Relaxed structures from a DFT study of the reaction O-ZnCl* + Sb(SiMe3)3 → O-Zn(Sb(SiMe3)2)* + SiMe3Cl (ligand swap with a co-reactant; following O-H* + ZnCl2 → O-ZnCl* + HCl; the grafted Zn is bonded to one O and one OH of the surface) on α-cristobalite SiO2(101) with 4.9 single silanols per nm²

They can include metastable forms and reference structures, such as a clean host or a free molecule. Learned potentials proposed many of the starting structures, and made any amorphous part.

A slab (ClH15O64Si32Zn), relaxed in r2SCAN+rVV10 with the first 40 atoms held:
113
Lattice="12.8567 0 0 -2.0524 12.6918 0 0 0 27.5" pbc="T T F"
H 7.08 2.814 6
H 3.353 5.987 6
H -0.375 9.16 6
H 8.755 12.333 6
H 1.73 0.184 6.474
H 10.859 3.357 6.474
H 7.132 6.53 6.474
H 3.405 9.703 6.474
O 5.86 1.102 7.332
O 2.133 4.275 7.332
O 11.262 7.448 7.332
O 7.535 10.621 7.332
Si 6.589 2.542 7.355
Si 2.862 5.715 7.355
Si -0.866 8.888 7.355
Si 8.264 12.061 7.355
Si 2.254 0.294 7.843
O 9.266 0.518 7.774
Si 11.383 3.467 7.843
O 5.539 3.691 7.774
Si 7.656 6.64 7.843
O 1.812 6.864 7.774
Si 3.929 9.813 7.843
O 10.942 10.037 7.774
O 0 2.816 7.898
O 9.129 5.989 7.898
O 5.402 9.162 7.898
O 1.675 12.335 7.898
Si 5.232 0.017 8.345
O 2.383 1.84 8.29
Si 1.505 3.19 8.345
O 11.512 5.013 8.29
Si 10.634 6.363 8.345
O 7.785 8.186 8.29
Si 6.907 9.536 8.345
O 4.058 11.358 8.29
O 7.806 2.577 8.414
O 4.078 5.75 8.414
O 0.351 8.923 8.414
O 9.48 12.096 8.414
Si 9.103 1.719 8.846
O 10.409 2.671 8.866
Si 5.379 4.892 8.85
O 6.681 5.847 8.865
Si 1.649 8.064 8.86
O 2.955 9.015 8.863
Si 10.776 11.243 8.854
O -0.772 12.19 8.866
O 5.264 0.651 9.829
O 1.554 3.806 9.834
O 10.675 7 9.826
O 6.919 10.162 9.831
O 8.883 1.135 10.332
O 5.199 4.304 10.346
O 1.448 7.501 10.362
O 10.536 10.735 10.37
O 0.167 2.067 11.235
O 9.278 5.277 11.218
O 1.869 11.556 11.2
Si 4.661 0.297 11.28
Si 0.912 3.504 11.275
Si 10.038 6.707 11.274
O 5.549 8.455 11.281
Si 6.302 9.89 11.296
O -0.129 4.676 11.638
O 9.009 7.889 11.647
O 3.581 1.452 11.677
O 5.274 11.074 11.676
Si 9.432 1.301 11.843
Si 5.725 4.486 11.867
Si 1.949 7.653 11.9
Si 11.086 10.833 11.888
O 10.905 0.644 11.962
O -0.294 10.21 11.959
O 7.2 3.874 12.076
O 3.432 7.039 12.064
O 9.588 2.86 12.245
Si 8.747 4.236 12.348
O 5.802 6.034 12.293
O 5.823 0.367 12.393
Si 12.407 1.068 12.355
O 2.096 3.513 12.388
O 11.21 6.704 12.389
Si 4.965 7.418 12.388
O 2.037 9.193 12.365
O 7.499 9.918 12.381
Si 1.231 10.597 12.365
O -1.641 12.378 12.429
Si 3.429 2.667 12.711
O 8.422 0.534 12.832
O 4.697 3.645 12.809
Si -0.345 5.823 12.766
O 0.937 6.8 12.838
Si 8.789 9.034 12.774
O 10.082 10.008 12.848
Si 5.101 12.226 12.809
O 12.515 1.894 13.753
O 8.938 4.916 13.816
O 1.358 11.344 13.766
O 5.073 8.062 13.87
O 3.198 1.904 14.178
H -0.453 4.152 14.231
H 9.831 4.877 14.184
O -0.68 5.089 14.182
H 5.954 8.237 14.221
O 8.438 8.348 14.203
O 4.976 11.617 14.297
H 8.764 7.457 14.365
H 4.281 10.973 14.456
H -0.15 1.412 14.576
Zn 0.409 12.641 14.563
H 2.903 2.449 14.917
Cl 1.109 0.466 16.123

A slab (C9ClH42O64SbSi35Zn), relaxed in r2SCAN+rVV10 with the first 40 atoms held:
153
Lattice="12.8567 0 0 -2.0524 12.6918 0 0 0 27.5" pbc="T T F"
H 7.08 2.814 6
H 3.353 5.987 6
H -0.375 9.16 6
H 8.755 12.333 6
H 1.73 0.184 6.474
H 10.859 3.357 6.474
H 7.132 6.53 6.474
H 3.405 9.703 6.474
O 5.86 1.102 7.332
O 2.133 4.275 7.332
O 11.262 7.448 7.332
O 7.535 10.621 7.332
Si 6.589 2.542 7.355
Si 2.862 5.715 7.355
Si -0.866 8.888 7.355
Si 8.264 12.061 7.355
Si 2.254 0.294 7.843
O 9.266 0.518 7.774
Si 11.383 3.467 7.843
O 5.539 3.691 7.774
Si 7.656 6.64 7.843
O 1.812 6.864 7.774
Si 3.929 9.813 7.843
O 10.942 10.037 7.774
O 0 2.816 7.898
O 9.129 5.989 7.898
O 5.402 9.162 7.898
O 1.675 12.335 7.898
Si 5.232 0.017 8.345
O 2.383 1.84 8.29
Si 1.505 3.19 8.345
O 11.512 5.013 8.29
Si 10.634 6.363 8.345
O 7.785 8.186 8.29
Si 6.907 9.536 8.345
O 4.058 11.358 8.29
O 7.806 2.577 8.414
O 4.078 5.75 8.414
O 0.351 8.923 8.414
O 9.48 12.096 8.414
Si 9.103 1.719 8.847
Si 5.38 4.895 8.849
O 10.408 2.672 8.866
O 6.682 5.849 8.865
Si 1.649 8.066 8.861
O 2.957 9.015 8.863
Si 10.776 11.238 8.855
O -0.776 12.191 8.865
O 5.253 0.639 9.835
O 1.545 3.798 9.841
O 10.663 7.005 9.824
O 6.948 10.174 9.821
O 8.871 1.146 10.338
O 5.208 4.328 10.353
O 1.458 7.511 10.369
O 10.533 10.684 10.352
O 0.075 2.128 11.249
O 9.248 5.303 11.227
O 5.489 8.491 11.216
O 1.762 11.637 11.239
Si 4.6 0.35 11.283
Si 0.876 3.533 11.281
Si 10.007 6.735 11.266
Si 6.269 9.91 11.251
O 3.6 1.574 11.646
O -0.132 4.749 11.613
O 8.967 7.916 11.624
O 5.239 11.11 11.57
Si 9.391 1.322 11.857
Si 5.692 4.539 11.882
Si 1.921 7.719 11.913
Si 11.058 10.839 11.879
O 10.853 0.673 12.019
O -0.335 10.201 12.008
O 7.164 3.934 12.141
O 3.402 7.104 12.139
O 9.529 2.88 12.267
O 5.781 6.098 12.287
O 2.02 9.263 12.344
O -1.69 12.396 12.323
O 5.771 0.381 12.407
Si 12.379 1.079 12.361
O 2.03 3.527 12.426
Si 8.721 4.274 12.367
O 11.168 6.744 12.393
Si 4.947 7.479 12.367
O 7.423 9.924 12.384
Si 1.174 10.659 12.423
Si 5.049 12.217 12.735
O 8.35 0.55 12.826
Si 3.395 2.724 12.751
O 4.643 3.739 12.82
Si -0.369 5.878 12.751
O 0.896 6.874 12.85
Si 8.74 9.06 12.75
O 10.017 10.041 12.836
O 12.524 1.838 13.793
O 8.97 4.955 13.834
O 5.163 8.195 13.821
O 1.305 11.352 13.823
H 9.896 4.968 14.119
H 6.083 8.251 14.12
H 4.684 10.534 14.13
O 3.242 2.019 14.235
H -0.441 4.208 14.234
O -0.724 5.129 14.16
O 8.368 8.351 14.174
O 4.916 11.47 14.174
H 8.727 7.471 14.326
H 6.535 2.094 14.384
H 0.042 1.324 14.537
H 2.399 2.162 14.692
H 2.833 9.496 14.988
Zn 1.293 12.628 15.149
H 7.44 3.381 15.185
C 6.671 2.617 15.332
H 6.657 12.649 15.439
H 5.729 3.121 15.561
Cl 1.314 0.499 16.029
H 3.054 8.049 15.978
C 2.759 9.102 16.002
H 6.001 10.267 16.036
H 9.556 1.321 16.178
C 8.773 0.571 16.336
H 1.704 9.159 16.282
Si 7.181 1.466 16.702
H 5.859 8.733 16.908
C 5.642 9.805 16.955
Sb 3.13 12.52 16.978
Si 3.808 10.029 17.232
H 7.03 12.63 17.17
H 6.215 10.223 17.785
H 2.581 2.264 17.996
H 8.158 3.185 18.145
C 7.391 2.42 18.3
H 4.104 2.98 18.543
H -0.169 12.005 18.541
H 6.479 2.926 18.619
C 3.31 2.281 18.808
C 3.399 9.448 18.965
Si 3.951 0.553 19.128
H 7.729 1.774 19.112
H 3.699 8.4 19.062
H 2.33 9.504 19.173
C 0.467 12.082 19.423
H 2.812 2.664 19.704
H 3.93 10.016 19.73
H 0.803 11.083 19.703
H -0.143 12.469 20.246
H 5.896 1.261 20.527
C 5.087 0.536 20.618
H 3.476 12.243 20.78
H 4.509 0.791 21.512

A slab (C9ClH42O64SbSi35Zn), relaxed in r2SCAN+rVV10 with the first 40 atoms held:
153
Lattice="12.8567 0 0 -2.0524 12.6918 0 0 0 27.5" pbc="T T F"
H 7.08 2.814 6
H 3.353 5.987 6
H -0.375 9.16 6
H 8.755 12.333 6
H 1.73 0.184 6.474
H 10.859 3.357 6.474
H 7.132 6.53 6.474
H 3.405 9.703 6.474
O 5.86 1.102 7.332
O 2.133 4.275 7.332
O 11.262 7.448 7.332
O 7.535 10.621 7.332
Si 6.589 2.542 7.355
Si 2.862 5.715 7.355
Si -0.866 8.888 7.355
Si 8.264 12.061 7.355
Si 2.254 0.294 7.843
O 9.266 0.518 7.774
Si 11.383 3.467 7.843
O 5.539 3.691 7.774
Si 7.656 6.64 7.843
O 1.812 6.864 7.774
Si 3.929 9.813 7.843
O 10.942 10.037 7.774
O 0 2.816 7.898
O 9.129 5.989 7.898
O 5.402 9.162 7.898
O 1.675 12.335 7.898
Si 5.232 0.017 8.345
O 2.383 1.84 8.29
Si 1.505 3.19 8.345
O 11.512 5.013 8.29
Si 10.634 6.363 8.345
O 7.785 8.186 8.29
Si 6.907 9.536 8.345
O 4.058 11.358 8.29
O 7.806 2.577 8.414
O 4.078 5.75 8.414
O 0.351 8.923 8.414
O 9.48 12.096 8.414
Si 9.102 1.719 8.85
O 10.408 2.672 8.866
Si 5.379 4.891 8.852
O 6.68 5.848 8.865
Si 1.649 8.065 8.858
O 2.955 9.016 8.863
Si 10.784 11.238 8.859
O -0.778 12.202 8.862
O 5.234 0.689 9.804
O 1.541 3.833 9.824
O 10.656 7.012 9.822
O 6.906 10.164 9.831
O 8.88 1.154 10.347
O 5.203 4.305 10.351
O 1.451 7.493 10.357
O 10.631 10.676 10.367
O 0.044 2.215 11.246
O 9.205 5.355 11.234
O 1.773 11.699 11.249
Si 4.584 0.429 11.25
Si 0.855 3.612 11.258
Si 9.981 6.78 11.262
O 5.462 8.546 11.322
Si 6.247 9.962 11.289
O 3.546 1.628 11.593
O -0.147 4.833 11.578
O 8.968 7.989 11.601
O 5.237 11.182 11.603
Si 9.389 1.35 11.87
Si 5.678 4.536 11.882
Si 1.925 7.721 11.893
Si -1.752 10.896 11.908
O 10.86 0.723 12.052
O 3.385 7.07 12.13
O 7.15 3.939 12.164
O 5.767 6.098 12.246
O -0.281 10.318 12.196
O 5.784 0.537 12.326
Si 12.386 1.144 12.349
O 9.518 2.918 12.255
O 2.058 9.276 12.263
O -1.672 12.473 12.272
O 2.015 3.617 12.397
Si 8.704 4.307 12.371
O 11.136 6.793 12.396
Si 4.921 7.468 12.41
O 7.433 9.993 12.391
Si 1.284 10.691 12.452
Si 3.348 2.764 12.715
Si -0.391 5.937 12.739
Si 8.752 9.125 12.743
Si 5.005 12.318 12.74
O 4.634 3.729 12.837
O 0.869 6.938 12.85
O 10.031 10.109 12.833
O 8.372 0.563 12.851
O -0.256 1.884 13.79
O 8.965 4.994 13.833
O 1.689 11.342 13.845
O 5.081 8.051 13.916
H 9.895 5.015 14.106
O -0.741 5.164 14.136
O 3.083 2.025 14.177
H -0.433 4.253 14.214
H 5.969 8.312 14.188
O 8.416 8.404 14.166
H 3.731 11.378 14.219
O 4.666 11.656 14.182
H 8.743 7.506 14.285
H 6.782 2.269 14.427
H -0.023 1.282 14.526
H 2.17 2.138 14.48
Zn 1.213 12.628 15.106
H 8.04 3.207 15.23
C 7.378 2.343 15.34
H 7.992 1.445 15.413
H 4.467 3.855 15.731
Cl 1.126 0.018 15.791
H 3.795 9.665 15.836
H 6.211 11.682 15.987
H 5.723 4.922 16.356
C 5.134 4.026 16.577
Si 6.293 2.584 16.824
C 3.786 9.64 16.927
Sb 4.898 0.43 17.064
C 6.194 11.584 17.072
H 4.397 8.786 17.235
H 2.761 9.452 17.254
H 6.859 10.76 17.35
H 4.528 4.233 17.46
H 6.595 12.496 17.517
Si 4.475 11.199 17.681
H 1.552 1.888 17.83
H 7.968 3.679 18.255
C 7.311 2.813 18.379
H 2.668 3.09 18.5
H -0.189 11.594 18.49
H 7.942 1.945 18.583
C 2.158 2.146 18.699
Si 3.357 0.773 19.105
H 6.686 2.99 19.255
C 0.396 11.855 19.374
H 1.486 2.303 19.549
C 4.511 11.048 19.549
H 1.075 11.029 19.592
H 5.155 10.206 19.823
H 3.524 10.865 19.977
H 4.925 11.945 20.015
H -0.293 11.953 20.218
H 4.823 2.214 20.508
C 4.337 1.245 20.63
H 5.101 0.511 20.885
H 3.652 1.325 21.481

A slab (C9ClH42O64SbSi35Zn), relaxed in r2SCAN+rVV10 with the first 40 atoms held:
153
Lattice="12.8567 0 0 -2.0524 12.6918 0 0 0 27.5" pbc="T T F"
H 7.08 2.814 6
H 3.353 5.987 6
H -0.375 9.16 6
H 8.755 12.333 6
H 1.73 0.184 6.474
H 10.859 3.357 6.474
H 7.132 6.53 6.474
H 3.405 9.703 6.474
O 5.86 1.102 7.332
O 2.133 4.275 7.332
O 11.262 7.448 7.332
O 7.535 10.621 7.332
Si 6.589 2.542 7.355
Si 2.862 5.715 7.355
Si -0.866 8.888 7.355
Si 8.264 12.061 7.355
Si 2.254 0.294 7.843
O 9.266 0.518 7.774
Si 11.383 3.467 7.843
O 5.539 3.691 7.774
Si 7.656 6.64 7.843
O 1.812 6.864 7.774
Si 3.929 9.813 7.843
O 10.942 10.037 7.774
O 0 2.816 7.898
O 9.129 5.989 7.898
O 5.402 9.162 7.898
O 1.675 12.335 7.898
Si 5.232 0.017 8.345
O 2.383 1.84 8.29
Si 1.505 3.19 8.345
O 11.512 5.013 8.29
Si 10.634 6.363 8.345
O 7.785 8.186 8.29
Si 6.907 9.536 8.345
O 4.058 11.358 8.29
O 7.806 2.577 8.414
O 4.078 5.75 8.414
O 0.351 8.923 8.414
O 9.48 12.096 8.414
Si 9.101 1.719 8.849
Si 5.38 4.893 8.847
O 10.408 2.67 8.866
O 6.68 5.851 8.864
Si 1.649 8.065 8.858
O 2.955 9.016 8.863
Si 10.783 11.239 8.859
O -0.777 12.2 8.862
O 5.233 0.688 9.805
O 1.545 3.811 9.836
O 10.655 7.01 9.823
O 6.917 10.165 9.83
O 8.87 1.148 10.343
O 5.211 4.301 10.342
O 1.452 7.493 10.357
O 10.616 10.689 10.371
Si 4.576 0.424 11.248
O 9.206 5.359 11.247
O 1.767 11.692 11.236
O 0.035 2.193 11.254
Si 0.859 3.584 11.272
Si 9.988 6.78 11.267
O 5.452 8.561 11.316
Si 6.253 9.967 11.284
O 3.548 1.627 11.602
O -0.135 4.815 11.585
O 8.976 7.988 11.61
O 5.255 11.202 11.582
Si 9.386 1.351 11.862
Si 5.686 4.543 11.869
Si 1.927 7.717 11.894
Si -1.76 10.895 11.911
O 10.846 0.7 12.038
O 3.391 7.074 12.129
O 9.533 2.918 12.232
O 7.154 3.935 12.155
O 5.786 6.111 12.217
O -0.289 10.306 12.171
O 5.772 0.524 12.33
O 2.053 9.272 12.268
O -1.68 12.465 12.307
Si 12.366 1.132 12.363
O 2.003 3.574 12.429
Si 8.707 4.299 12.371
O 11.149 6.785 12.396
Si 4.929 7.471 12.401
O 7.432 9.992 12.392
Si 1.271 10.688 12.439
Si 3.366 2.76 12.731
Si -0.383 5.923 12.742
Si 8.749 9.124 12.749
Si 5.01 12.325 12.725
O 4.623 3.762 12.812
O 10.03 10.104 12.841
O 8.354 0.597 12.858
O 0.877 6.925 12.851
O 12.526 1.881 13.802
O 8.964 4.949 13.849
O 1.654 11.34 13.833
O 5.096 8.044 13.91
H 9.894 4.974 14.122
O -0.734 5.153 14.14
O 3.204 2.02 14.203
H -0.438 4.236 14.211
H 5.993 8.263 14.193
O 8.397 8.41 14.172
H 3.773 11.324 14.198
O 4.695 11.638 14.163
H 8.768 7.536 14.33
H 6.452 2.189 14.404
H 0.004 1.331 14.536
H 2.334 2.128 14.617
Zn 1.336 12.631 15.142
H 7.304 3.524 15.184
C 6.564 2.734 15.344
H 2.794 9.351 15.288
H 8.628 0.054 15.514
H 5.604 3.205 15.564
H 5.845 10.258 15.737
Cl 1.297 0.309 15.916
H 9.463 1.513 16.051
C 8.726 0.757 16.34
H 3.044 8.049 16.448
C 2.769 9.103 16.351
Si 7.12 1.619 16.725
H 1.74 9.224 16.696
H 5.969 8.874 16.837
C 5.715 9.937 16.77
Sb 3.143 12.6 17.021
H 9.118 0.223 17.207
Si 3.954 10.149 17.339
H 6.418 10.489 17.396
H 2.459 2.193 17.943
H 8.054 3.372 18.164
C 7.302 2.591 18.315
H -0.202 11.961 18.485
H 3.895 2.991 18.602
H 6.374 3.08 18.616
C 3.132 2.237 18.802
Si 3.867 0.55 19.133
H 7.641 1.96 19.138
C 3.851 9.733 19.163
H 4.132 8.684 19.303
C 0.45 11.986 19.36
H 0.835 10.98 19.531
H 2.848 9.864 19.572
H 2.552 2.569 19.669
H 4.542 10.341 19.749
H -0.157 12.262 20.228
C 4.965 0.592 20.649
H 5.759 1.333 20.556
H 3.372 12.313 20.84
H 4.363 0.854 21.524

A slab (C6H33O64SbSi34Zn), relaxed in r2SCAN+rVV10 with the first 40 atoms held:
139
Lattice="12.8567 0 0 -2.0524 12.6918 0 0 0 27.5" pbc="T T F"
H 7.08 2.814 6
H 3.353 5.987 6
H -0.375 9.16 6
H 8.755 12.333 6
H 1.73 0.184 6.474
H 10.859 3.357 6.474
H 7.132 6.53 6.474
H 3.405 9.703 6.474
O 5.86 1.102 7.332
O 2.133 4.275 7.332
O 11.262 7.448 7.332
O 7.535 10.621 7.332
Si 6.589 2.542 7.355
Si 2.862 5.715 7.355
Si -0.866 8.888 7.355
Si 8.264 12.061 7.355
Si 2.254 0.294 7.843
O 9.266 0.518 7.774
Si 11.383 3.467 7.843
O 5.539 3.691 7.774
Si 7.656 6.64 7.843
O 1.812 6.864 7.774
Si 3.929 9.813 7.843
O 10.942 10.037 7.774
O 0 2.816 7.898
O 9.129 5.989 7.898
O 5.402 9.162 7.898
O 1.675 12.335 7.898
Si 5.232 0.017 8.345
O 2.383 1.84 8.29
Si 1.505 3.19 8.345
O 11.512 5.013 8.29
Si 10.634 6.363 8.345
O 7.785 8.186 8.29
Si 6.907 9.536 8.345
O 4.058 11.358 8.29
O 7.806 2.577 8.414
O 4.078 5.75 8.414
O 0.351 8.923 8.414
O 9.48 12.096 8.414
Si 9.104 1.72 8.848
Si 10.776 11.241 8.848
O 10.41 2.671 8.866
Si 5.379 4.892 8.852
O 6.681 5.847 8.865
Si 1.649 8.066 8.861
O 2.957 9.014 8.863
O -0.774 12.191 8.867
O 5.266 0.65 9.828
O 1.552 3.817 9.831
O 10.68 6.997 9.825
O 6.921 10.155 9.836
O 8.892 1.147 10.341
O 5.2 4.305 10.349
O 10.522 10.7 10.346
O 1.446 7.516 10.369
O 0.171 2.07 11.212
O 9.286 5.254 11.203
O 1.874 11.552 11.192
Si 4.655 0.298 11.279
Si 0.922 3.507 11.277
Si 10.034 6.689 11.265
O 5.545 8.449 11.286
Si 6.304 9.879 11.301
O 8.985 7.856 11.631
O 3.58 1.456 11.666
O -0.122 4.673 11.659
O 5.285 11.067 11.687
Si 9.437 1.306 11.854
Si 5.713 4.48 11.876
Si 1.942 7.673 11.908
O -0.29 10.18 11.919
Si 11.089 10.796 11.855
O 10.913 0.659 11.982
O 7.195 3.88 12.085
O 3.42 7.045 12.074
Si 12.438 1.05 12.322
O 9.581 2.86 12.282
O 5.787 6.03 12.305
O 5.828 0.367 12.384
O 2.102 3.506 12.389
Si 8.742 4.239 12.351
O 11.197 6.697 12.389
Si 4.954 7.415 12.394
O 2.036 9.208 12.388
O 7.5 9.891 12.392
Si 1.217 10.612 12.364
O -1.647 12.344 12.371
Si 3.425 2.646 12.732
O 8.432 0.526 12.84
O 4.693 3.635 12.816
Si -0.348 5.832 12.771
O 0.925 6.819 12.843
Si 8.794 9.001 12.762
O 10.09 9.969 12.819
Si 5.1 12.228 12.807
O -0.232 1.845 13.735
O 1.286 11.393 13.744
O 8.938 4.952 13.807
O 5.064 8.063 13.876
O 3.201 1.875 14.179
H 9.833 4.912 14.172
O -0.694 5.12 14.199
H 5.944 8.257 14.217
O 8.49 8.295 14.197
H -0.395 4.208 14.296
H 8.715 7.36 14.271
O 4.971 11.627 14.303
H 8.853 11.873 14.32
H -0.073 1.315 14.533
H 4.234 11.033 14.471
Zn 0.198 12.542 14.669
H -0.585 9.472 14.778
H 3.064 2.414 14.965
H 10.732 2.144 15.29
C 8.533 11.624 15.333
H 7.44 11.689 15.353
H 8.813 10.587 15.527
H 10.709 9.244 15.565
C -1.069 9.205 15.72
H -0.797 8.168 15.948
C 10.64 1.824 16.329
H 1.832 10.535 16.28
Si 11.295 0.086 16.616
H 9.575 1.829 16.58
Sb 1.041 0.151 16.858
H 11.136 2.561 16.964
Si -0.493 10.302 17.124
C 1.378 10.212 17.22
H 1.687 9.177 17.395
H 1.779 10.827 18.028
C 8.691 12.247 18.326
H 7.598 12.251 18.365
H 9.032 11.242 18.578
H 10.543 9.56 18.658
C -1.231 9.675 18.73
H -0.811 8.691 18.959
H 11.111 0.237 19.095
H -1.015 10.338 19.57

A slab (C6H33O64SbSi34Zn), relaxed in r2SCAN+rVV10 with the first 40 atoms held:
139
Lattice="12.8567 0 0 -2.0524 12.6918 0 0 0 27.5" pbc="T T F"
H 7.08 2.814 6
H 3.353 5.987 6
H -0.375 9.16 6
H 8.755 12.333 6
H 1.73 0.184 6.474
H 10.859 3.357 6.474
H 7.132 6.53 6.474
H 3.405 9.703 6.474
O 5.86 1.102 7.332
O 2.133 4.275 7.332
O 11.262 7.448 7.332
O 7.535 10.621 7.332
Si 6.589 2.542 7.355
Si 2.862 5.715 7.355
Si -0.866 8.888 7.355
Si 8.264 12.061 7.355
Si 2.254 0.294 7.843
O 9.266 0.518 7.774
Si 11.383 3.467 7.843
O 5.539 3.691 7.774
Si 7.656 6.64 7.843
O 1.812 6.864 7.774
Si 3.929 9.813 7.843
O 10.942 10.037 7.774
O 0 2.816 7.898
O 9.129 5.989 7.898
O 5.402 9.162 7.898
O 1.675 12.335 7.898
Si 5.232 0.017 8.345
O 2.383 1.84 8.29
Si 1.505 3.19 8.345
O 11.512 5.013 8.29
Si 10.634 6.363 8.345
O 7.785 8.186 8.29
Si 6.907 9.536 8.345
O 4.058 11.358 8.29
O 7.806 2.577 8.414
O 4.078 5.75 8.414
O 0.351 8.923 8.414
O 9.48 12.096 8.414
Si 9.102 1.719 8.849
Si 5.379 4.893 8.849
O 10.41 2.669 8.866
O 6.681 5.848 8.865
Si 1.648 8.064 8.858
O 2.955 9.014 8.863
Si 10.779 11.243 8.852
O -0.773 12.193 8.865
O 5.26 0.656 9.824
O 1.546 3.802 9.838
O 10.684 7.004 9.821
O 6.918 10.154 9.838
O 8.879 1.148 10.343
O 5.2 4.306 10.344
O 1.436 7.496 10.357
O 10.555 10.72 10.364
O 9.281 5.266 11.193
O 1.846 11.582 11.202
Si 4.641 0.322 11.274
O 0.154 2.078 11.253
Si 0.91 3.512 11.286
Si 10.03 6.701 11.257
O 5.509 8.475 11.287
Si 6.289 9.894 11.301
O -0.129 4.691 11.644
O 8.98 7.873 11.61
O 3.578 1.491 11.655
O 5.284 11.096 11.68
Si 9.419 1.313 11.858
Si 5.713 4.501 11.867
Si 1.936 7.661 11.893
Si 11.083 10.83 11.888
O 10.89 0.658 11.983
O -0.294 10.224 12.014
O 7.191 3.894 12.086
O 3.409 7.023 12.06
O 9.57 2.87 12.273
Si 8.739 4.252 12.343
O 5.797 6.054 12.279
O 2.045 9.204 12.336
O 5.814 0.394 12.376
Si 12.399 1.072 12.366
O 2.087 3.523 12.403
O 11.188 6.711 12.385
Si 4.936 7.422 12.384
O 7.477 9.884 12.401
Si 1.245 10.615 12.381
O -1.676 12.372 12.427
Si 3.424 2.677 12.727
O 4.685 3.674 12.811
Si -0.359 5.841 12.765
O 0.913 6.83 12.841
Si 8.783 9.003 12.755
O 10.065 9.989 12.822
Si 5.079 12.248 12.808
O 8.413 0.54 12.851
O 12.509 1.897 13.768
O 8.939 4.976 13.794
O 1.427 11.349 13.78
O 5.023 8.049 13.876
H 9.84 4.951 14.147
O 3.236 1.906 14.178
O -0.707 5.117 14.184
H 8.646 7.317 14.206
H 5.887 8.317 14.206
O 8.505 8.272 14.183
H -0.448 4.19 14.257
O 4.897 11.637 14.294
H 4.064 11.178 14.45
H -0.172 1.428 14.598
H 9.204 11.656 14.727
H -1.012 9.747 14.809
Zn 0.415 12.516 14.75
H 2.958 2.441 14.93
H 10.802 8.633 15.684
H 8.348 10.451 15.684
C 9.007 11.322 15.749
C -1.367 9.476 15.804
H 8.465 12.118 16.264
H 4.912 0.6 16.446
H -0.509 9.139 16.386
H 1.778 10.355 16.689
Si 10.583 10.875 16.656
Sb 1.105 0.408 16.768
C 4.637 0.775 17.49
H 4.39 1.833 17.599
C 1.648 10.574 17.75
H 5.527 0.579 18.096
H 0.898 9.887 18.145
Si 1.177 12.361 18.052
H 2.594 10.362 18.258
H 9.525 9.471 18.394
C 10.169 10.356 18.41
H 9.642 11.145 18.948
H 11.067 10.102 18.977
C 0.864 12.617 19.88
H 2.677 0.966 20.102
H 0.033 12.001 20.23
H 1.752 12.343 20.457
